- double perovskite LiBa2ReO6: GW (G0W0 from PBE) calculated smallest direct gap 3.448 eV
- HfGeSiTe6 (space group P2): GGA-PBE formation enthalpy 0.03 eV per atom
- Hf3Ru3As2P (space group P-6), -1.5% biaxial strain in the (11-20) plane: GGA-PBE N(E) within ~0.2 eV of E_F 0.552 states/eV per atom
- orthorhombic AlInAu2Sb4 (space group P222), on the lattice of AlInGa2Sb4: r²SCAN N(E) within ~0.2 eV of E_F 0.490 states/eV per atom
- trigonal GaAlSb2 (space group P3m1), +0.5% uniaxial strain along [1-100]: LAK calculated smallest direct gap 0.766 eV
- trigonal NbW2C2N (space group P3m1), +3% biaxial strain in the (0001) plane: LDA cell volume per atom 10.8 Å³ per atom
- tetragonal Hf3ZrO8 (space group P-4m2): GGA-PBEsol (remark: doubtful) static dielectric constant ε_0 60.2
- orthorhombic Ti3NbCo12 (space group Cmmm), -2.25% biaxial strain in the (010) plane: LDA N(E) within ~0.4 eV of E_F 1.251 states/eV per atom
- hexagonal Cr2PAs (space group P-6m2): PET-OMat-S (machine-learned potential) formation enthalpy -0.27 eV per atom
- monoclinic RuNi2Cu2 (space group C2/m): GGA-PBEsol cell volume per atom 11.5 Å³ per atom
- trigonal Ga2AlPAs2 (space group P3m1): GFN1-xTB (tight binding) C44 26.94 GPa
- monoclinic FeNiP2Br2 (space group Pm): PET-MAD-S 1.6 (machine-learned potential) cell volume per atom 17.3 Å³ per atom
- orthorhombic EuIr2B2 (space group Fddd): PBE+U formation enthalpy -0.64 eV per atom
- SiGe (space group R3m), +0.8% biaxial strain in the (0001) plane: GFN1-xTB (tight binding) calculated smallest direct gap 0.289 eV
- cubic Laves phase ZrZn2: optB88-vdW N(E) within ~0.2 eV of E_F 1.280 states/eV per atom
- cubic RbRe2O6 (space group Fd-3m): RPBE (remark: doubtful: it includes the strain energy of another functional's geometry) formation enthalpy -1.67 eV per atom
- MnP-type PdSi, -0.75% biaxial strain in the (001) plane: GGA-PBE N(E) within ~0.2 eV of E_F 0.265 states/eV per atom, elastic strain energy 1.151 meV per atom, direction-averaged in-plane stress σ_ip (positive for tension) -1.623 GPa
- tetragonal La2MoSbSe2 (space group P-4m2): GGA-PBEsol N(E) within ~0.2 eV of E_F 0.841 states/eV per atom
- orthorhombic Nb2VN3 (space group Immm), at 3 GPa: GGA-PBEsol N(E) within ~0.2 eV of E_F 0.594 states/eV per atom, near-E_F spin polarization 16.71 %, largest single-site spin moment (m_max) 0.840 μ_B
- Sn4ZrSe10 (space group P-3m1): PBE+D3(BJ) ρ_calc 5.913 g/cm3, nearest-neighbor distance averaged over all atoms 2.720 Å, cell parameter a 3.819 Å, mean bond length between the Sn site and its 6 nearest neighbours 2.725 Å
- orthorhombic HfSn3O8 (space group Pmmm), at 6 GPa: r²SCAN reciprocal of the direction-averaged inverse hole effective mass 0.940 m₀
- YScAl2N4 (space group R-3m): PET-MAD-S 1.6 (machine-learned potential) lowest q = 0 optical phonon frequency ν_opt (minus sign if imaginary) 72.96 cm-1
- LiLa2RuO6 (space group P21/c), +0.75% uniaxial strain along [010]: GGA-PBE (remark: not the ground state) d_max from Ru to its first coordination shell 1.981 Å, average transverse strain -0.211 %
- ThNi2Ge2 (space group I4/mmm): SevenNet-l3i5 (machine-learned potential) cell volume per atom 17.0 Å³ per atom